compound & space group & case & method & remark & result \\
\hline
GaP & - & Li hopping between interstitial positions, path: the lowest for long-range travel, charge +1 & PBEsol & not checked against measurements & migration energy barrier 0.61 eV; volume of migration, defined as +∂E$_{m}$/∂p 2.1 Å³; strain derivative of the migration barrier for biaxial strain in the (001) plane (tensile positive) -12 meV/%; smallest signed change in migration barrier per unit tensile strain over all orientations, uniaxial stress along [110] -16 meV/%; highest change in migration barrier per unit tensile strain over all orientations, uniaxial stress along [110] 4 meV/% \\
amorphous InGaZnO4 of low density (5.24 g/cm³) & - & Ga atom (bonded to 4 O; 3.27 Å from the defect) at an O vacancy (charge 0; the missing O was bonded to 1 In, 1 Ga and 1 Zn; nearest metals Zn at 1.7 Å, In at 1.7 Å, Ga at 2.8 Å, In at 3.1 Å and Ga at 3.3 Å) & HSE06 on r²SCAN geometries & such values missed their lab check; a learned potential made the glass & C_Q(⁷¹Ga) 19.4 MHz \\
initially bare Al(100), after adsorbing 6.3 H per nm² & - & reaction 1/2 H2(g) → H(surface), 1.27 nm² cell & RPBE//r²SCAN+rVV10 & r2SCAN+rVV10 missed its lab check & coverage-averaged reaction energy, 0 → this coverage 0.15 eV; avg. reaction energy, initial coverage 3.1 nm⁻², final coverage as stated 0.15 eV \\
hydroxylated α-cristobalite SiO$_{2}$(101) with 4.9 single silanols per nm² & - & etch step (*NH)2(*O)SiF + HF(g) → (*NH)(*O)SiF2···*NH2 (HF adding across the Si-N back bond; NH in place of two of the site's O neighbours), surface unit cell of 1.63 nm² & transition-state theory on HSE06-D3(BJ)//r²SCAN+rVV10 & r2SCAN+rVV10 missed its lab check on barriers; a lower path may exist & log10(rate/s⁻¹) per free site, from the gas at 1 Torr and 25 °C -5.0; log10(rate/s⁻¹) per free site, from the gas at 1 Torr and 250 °C -1.9; log10(rate/s⁻¹) per free site, from the gas at 1 Torr and 600 °C -0.2; log10(k/s⁻¹) from the adsorbed state at 25 °C -2.6; log10(k/s⁻¹) from the adsorbed state at 250 °C 4.0; log10(k/s⁻¹) from the adsorbed state at 600 °C 7.5 \\
2×1-reconstructed Si(100) with both atoms of each dimer terminated by one H apiece & - & MoOF4 adsorbed, 1.18 nm² surface unit cell & rev-vdW-DF2//r²SCAN+rVV10 & not checked against measurements; an electron probably moves on adsorption & molecular ΔE$_{ads}$ (negative for binding) -0.40 eV \\
amorphous In-Zn oxide (In:Zn = 2:1) & - & H atom (of a hydroxyl; nearest O at 0.980 and 1.85 Å; its O has Zn at 2.06 Å (which has 4 O), In at 2.23 Å (6 O), In at 2.31 Å (6 O)) at interstitial H (charge +1; as a hydroxyl; nearest metals In at 2.6 Å, Zn at 2.6 Å, In at 2.7 Å, In at 3.1 Å and In at 3.2 Å) & r2SCAN & such values missed their lab check, which had only other elements; a learned potential made the glass; includes a lasting rearrangement of the glass & ²H C_Q 0.249 MHz; quadrupole asymmetry parameter η 0.01 \\
O-vacancy defect in a-In-Ga-Zn-O of metal composition In:Ga:Zn = 3:2:1 (atomic) & - & averaged over sites & HSE06 & a learned potential made the glass; not checked against measurements; the RPA puts such levels lower in energy; some of its traps are shallow in r2SCAN, and may ionise in a larger cell & (0/2+) transition level below the conduction band -0.27 eV; trap depth below E$_{C}$ of the (+2/0) level, after any downhill migration hop in each charge state -0.46 eV; (+2/0) level depth below E$_{C}$, both charge states fixed at one site -0.12 eV \\
clean Cu(111) surface & - & reaction HfCp(NMe2)3 → Hf(C5H5)(NMe2)2* + NMe2* (HfCp(NMe2)3 = (cyclopentadienyl)tris(dimethylamido)hafnium) at a full inhibitor layer of butylphosphonic acid (bound by BuPO3H2 → PC4H10O3* + ½ H2; 5.4 per nm²), 1.48 nm² surface unit cell & r²SCAN+rVV10 & not checked against measurements; a surface atom is drawn up, over an unknown barrier; from a constrained structure, not a true saddle; its electronic state is in doubt; the inhibitors move aside, over an unknown barrier & E$_{TS}$ relative to the separated reactants 3.27 eV; E$_{TS}$ − E$_{IS}$, with the adsorbed state as initial state (IS) 3.85 eV; change in transition-state energy on inhibition, inhibited minus uninhibited, most favourable site on each surface 4.04 eV \\
the gas-phase dissociation As(O)H → AsO + H & - & - & CCSD(T)//ωB97X-D3(BJ) & not checked against measurements & BDE at 0 K 2.50 eV \\
surface-hydroxylated α-Al$_{2}$O$_{3}$(0001) with bridge-bonded OH at an areal density of 15.3 nm⁻² & - & band of the O-H stretch of hydrogen-bonded OH bonded to two Al (the 2nd highest in wavenumber of 3 such; one mode per cell) at the reacting site after the step O-H* + SiMe3Cl → O-SiMe3* + HCl, 1.4 nm² supercell & r²SCAN+rVV10 & such values missed their lab check in r2SCAN+rVV10; the product may have lower forms & vibrational frequency in the harmonic approximation 3776 cm⁻¹; harmonic wavenumber after deuteration (H → D) 2749 cm⁻¹ \\
Sc$_{3}$GaC & Pm$\bar{3}$m & geometry optimized at the r²SCAN level & PBEsol & its Fermi surface is small, so slight doping could change this greatly & mean Fermi velocity v$_{F}$ 1.85 ×10⁵ m/s \\
gas-phase reaction Sb(NiPr2)3 → Sb(NHiPr)(NiPr2)2 + propene & - & - & transition-state theory on PBE0-D3(BJ) & not checked against measurements & log10 of the first-order rate coefficient at the high-pressure limit, in s⁻¹, at 200 °C -15.8; log10 of the first-order rate coefficient at the high-pressure limit, in s⁻¹, at 300 °C -10.7; log10 of the first-order rate coefficient at the high-pressure limit, in s⁻¹, at 400 °C -7.1 \\
hydroxylated monoclinic ZrO$_{2}$($\bar{1}$11) facet bearing 4.5 bridging OH groups per square nanometer & - & reaction [C5H13O2Si]* + Ru(tmm)(CO)3 → [C5H13O2Si]Ru(tmm)(CO)2* + CO (Ru(tmm)(CO)3 = tricarbonyl(trimethylenemethane)ruthenium) at a full inhibitor layer of trimethoxy(propyl)silane (bound by Si(nPr)(OMe)3 + H* → SiC5H13O2* + CH4O; 2.3 per nm²), less one molecule per cell,, 1.33 nm² surface unit cell & optB88-vdW//r²SCAN+rVV10 & not checked against measurements; from a constrained structure, not a true saddle & E$_{TS}$ relative to the separated reactants 2.37 eV; E$_{TS}$ − E$_{IS}$, with the adsorbed state as initial state (IS) 3.60 eV \\
interstitial H atom in the vicinity of the a-SiO$_{2}$/a-InGaZnO$_{4}$ interface & - & on the a-InGaZnO$_{4}$ side, 0.9 Å from interface 1, bonds: 1 O at charge +1, 2 Ga at charge -1 & HSE06 & one site in one model & net spin polarization N↑ − N↓ in charge state 0 1 Bohr magnetons; IAO charge on the hydrogen atom (q = 0) 0.01 e; largest Hirshfeld atomic magnetic moment, on H, in charge state 0 0.46 Bohr magnetons \\
H_i defect in amorphous In-Ga oxide, cation ratio In:Ga = 1:5 & - & averaged over sites & HISS & a learned potential made the glass; not checked against measurements; some of its traps are shallow in r2SCAN, and may ionise in a larger cell & (−/+) transition level below the conduction band -0.04 eV; trap depth below E$_{C}$ of the (+1/-1) level, after any downhill migration hop in each charge state -0.07 eV \\
gas-phase reaction SiHCl3 → SiCl2 + HCl & - & - & ωB97M-V//PBE0-D3(BJ) & - & ΔH$_{rxn}$ at 298 K 221.8 kJ/mol; free energy change ΔG for the reaction at 298 K, 1 bar 176 kJ/mol; free energy change ΔG for the reaction at 500 K, 1 bar 144 kJ/mol; free energy change ΔG for the reaction at 700 K, 1 bar 114 kJ/mol \\
HfO$_{2}$ & Pca2$_{1}$ & nearest-neighbor O$_{\mathrm{i}}$–Ti$_{\mathrm{Hf}}$ pair, minimum-energy configuration at every charge state & DD-r²SCAN & not checked against measurements & ΔV$_{rel}$ (q = -2, E$_{F}$ = E$_{V}$) 5.4 Å³; ΔV$_{rel}$ (q = -2, E$_{F}$ = E$_{C}$) 1.7 Å³; strain derivative of the defect formation energy, dE_f/dε, for biaxial tension in the (001) plane, q = -2, E$_{F}$ at the VBM 35 meV/%; formation energy change per unit tensile strain under [100] uniaxial stress, q = -2, E$_{F}$ at the valence band maximum 48 meV/% \\
gaseous As2 & - & name: diarsenic & binary-encounter-Bethe (BEB) theory on Hartree-Fock orbitals with an ωB97M-V threshold & not checked against measurements & total electron-impact ionization cross section at the peak 8.66 Å²; position of the maximum in the electron ionisation cross-section 50 eV \\
rock salt LaS & Fm$\bar{3}$m & geometry optimized at the r²SCAN level & r²SCAN + SOC + Boltzmann transport with a constant mean free path & not checked against measurements; without dispersion, so weakly bound layers or chains may lie too far apart & transverse orbital magnetoresistance Δρ/ρ at Bλ = 100 T nm (averaged over three axes) 0.14 %; transverse orbital magnetoresistance Δρ/ρ at Bλ = 1000 T nm (averaged over three axes) 4.1 %; relative resistivity change from orbital motion in a longitudinal magnetic field, averaged over three axes at Bℓ = 100 T nm 0.12 %; relative resistivity change from orbital motion in a longitudinal magnetic field, averaged over three axes at Bℓ = 1000 T nm 1.8 % \\
the gas-phase dissociative ionization e⁻ + TeH(NMe2) → Te(NMe2) + H⁺ + 2 e⁻ & - & - & ωB97M-V//ωB97X-D3(BJ) & not checked against measurements & thermochemical threshold at 0 K 15.97 eV \\
clean C54-TiSi$_{2}$(001) & - & Cl atom (bonded to Ti of the surface; one of 3 alike) of reacted Si2Cl6 (split into Cl2Si2 (on Si and Ti), 3 × Cl (on Ti) and Cl (on Si and Ti)), areal coverage of 0.64 per square nanometer & r²SCAN+rVV10 & the thin slab distorts; the surface is metastable, as it has a lower form; other products may be lower & Cl(adsorbate)-Ti(surface) bond distance 2.29 angstrom; z coordinate relative to the highest non-hydrogen atom of the slab without adsorbate 2.3 angstrom \\
the reaction RhI3* → RhI2* + I* on Rh(111) & - & - & harmonic transition-state theory on r²SCAN+rVV10//rev-vdW-DF2 & the same calculation in rev-vdW-DF2 missed its lab check on barriers; the slab's lower magnetic state isn't used & log10 of the rate constant of the forward reaction in s⁻¹ at 200 °C 9.8; log10 of the rate constant of the forward reaction in s⁻¹ at 300 °C 10.3; log10 of the rate constant of the forward reaction in s⁻¹ at 400 °C 10.6; log10 of the reverse rate constant in s⁻¹ at 300 °C, per site at unit coverages 9.9; log10 of the probability of reaction per surface impingement from the gas at 300 °C 0.0 \\
Al solute atom at the [1$\bar{1}$0]-axis Σ3 symmetric tilt CSL boundary on the (111) plane of bcc Mo & - & one impurity atom per 0.69 nm² & r2SCAN & not checked against measurements & free-surface segregation energy, ΔE$_{seg}$^FS, relative to substitutional solute in bulk Mo, with the solute where cleavage leaves it (negative = segregation favored) -0.71 eV \\
thermal ALD of Al3Ta on Al-terminated Al3Ta(110) from TaBr5, then Al(CH3)3, then H2 & - & doses: 10 Pa for 2 s then 100 Pa for 10 s then 100 Pa for 10 s, with 5 s purges & a mean-field microkinetic model on RPBE//rev-vdW-DF2 (worse than guessing on published processes) & this model missed its lab check; saturation is unsure, as dense layers rebuild the surface; no growth of Al3Ta, with solid Ta2C favoured; that may be false, as this functional puts deposition too far uphill & net GPC (Al, 100 °C) 0.00 atoms/nm²; net GPC (Ta, 100 °C) 0.00 atoms/nm² \\
substitutional defect B_In in an unsupported InSe sheet one monolayer thick & - & - & HSE06 & a lower bound, as the guest's own compounds aren't counted; not checked against measurements & neutral defect formation energy under In-rich conditions, with μ_B referenced to α-B 2.00 eV; neutral defect formation energy under Se-rich conditions, with μ_B referenced to α-B 0.71 eV \\
Nb$_{5}$B$_{6}$ & Cmmm & - & rev-vdW-DF2 & not checked against measurements & harmonic formation enthalpy at 298 K -0.805 eV/atom \\
Ir & Fm$\bar{3}$m & under uniaxial tension along [110], all other stress components relaxed & PBEsol & - & σ$_{true}$ at 1% tensile strain 5.93 GPa; σ$_{true}$ at 2.5% tensile strain 13.6 GPa; σ$_{true}$ at 5% tensile strain 23.4 GPa; σ$_{true}$ at 7.5% tensile strain 29.5 GPa \\
an isolated pair of neutral Na and Mn atoms & - & lowest electronic state found, head-on collision, by centre-of-mass energy & scalar-relativistic MP2 & not checked against measurements & minimum interatomic separation R$_{min}$ in a collision at 3000 eV 0.2655 angstrom \\
gas-phase reaction PtMe2(PMe3)2 → PtMe2(PMe3) + PMe3 & - & - & ωB97M(2)//PBE0-D3(BJ) & not checked against measurements & bond strength as the dissociation enthalpy at T = 298 K 198.5 kJ/mol \\
4H-SiC(000$\bar{1}$) that is otherwise covered with H & - & reaction C2H5* → H* + C2H4(g) (β-hydride elimination; the group's β H atom goes to the C atom that bore the alkyl) at two neighbouring top atoms (C-C2H5 and C-H), surface cell area 0.98 nm² & r²SCAN+rVV10 & - & d(H-C) of the new bond, product 1.10 angstrom \\
β-Si$_{3}$N$_{4}$ & - & Mg$_{\mathrm{Si}}$ defect, charge -2, Cs symmetry, local vibrational mode: the 3rd highest of 3, mostly of atoms other than the defect's Mg & r2SCAN & may lie within the host's longitudinal optical band & vibrational frequency in the harmonic approximation 1187 cm⁻¹; harmonic vibrational frequency with one ¹⁴N atom 1.94 Å from the defect's Mg replaced by ¹⁵N 1159 cm⁻¹ \\
SiH$_{3}$CH$_{2}$CHCH$_{2}$ adsorbed at the Ni-terminated (100) face of δ-Ni$_{2}$Si, with axes b < a < c & - & - & detailed balance with unit sticking on r²SCAN+rVV10//rev-vdW-DF2 & the same calculation in rev-vdW-DF2 missed its lab check on binding energies & log10(k$_{des}$/s⁻¹) at 200 °C -14.4; log10(k$_{des}$/s⁻¹) at 300 °C -8.5; log10(k$_{des}$/s⁻¹) at 400 °C -4.5 \\